compound; space group; system; functional; remark; result
Sn₂BiNbO₆; R3; +3% strain applied along the [11-20] axis; DFT-LDA; -; hole mass (harmonic mean over directions) 0.612 m_e
Ca₂LaBiO₆; C2/m; -; SevenNet-0 (machine-learned potential); -; bulk modulus 105 GPa
In₃Ga₄P₃Sb₄; R3m; pressure: 2 GPa; SevenNet-0+D3(BJ) (machine-learned potential); -; volume 26.2 Å³/atom
Ti₃S₅Te; P31m; -; rev-vdW-DF2; -; bulk modulus 34 GPa
TiWAlC; P-3m1; -; rSCAN; doubtful: it includes the strain energy of another functional's geometry; formation energy -0.45 eV/atom
AgCuNiSn; Pmmm; -; r2SCAN+rVV10; -; formation energy 0.05 eV/atom
Sc₃Ti₂N₄; R-3m; -; N12; -; density of states within about 0.2 eV of the Fermi level 0.408 states/eV per atom
Rb₂KAg₃Sb₂; R-3m; ε_biax = +2% in the (10-10) plane; B3LYP; -; calculated band gap 2.30 eV
ordered Fe₃Sn₀.₅Si₀.₅; R-3m; -; WC; -; "density of states within about 0.2 eV of the Fermi level 0.755 states/eV per atom; spin polarisation near the Fermi level -12.71 %; largest spin moment on one atom 2.477 μB"
MnCo₃Pt₂Ni₂; P-4m2; -; PBEsol+DMFT; -; "largest lasting moment of a d shell in the paramagnet 3.517 μB; largest instantaneous moment of a d shell 3.694 μB"
SnSiGeO₆; P1; (010) in-plane biaxial strain of +2.4%, no out-of-plane cell relaxation; r2SCAN meta-GGA; -; mean electron effective mass 0.49 m_e
C₂₆H₁₂Cl₄GaS₁₄; P2₁/m; -; HSE06+D3(BJ); doubtful: the average over energy may be far from the value at the Fermi level itself, and can even change the other way; density of states within about 0.4 eV of the Fermi level 0.045 states/eV per atom